- monoclinic Rb₂Na₄Ag₂S₃O (Pm, #6): HSE (remark: doubtful: the cell and its end members may not have kept one structure) energy of mixing from RbNa2AgO2 and RbNa2AgS2 in the Pnnm structure 17.21 meV/atom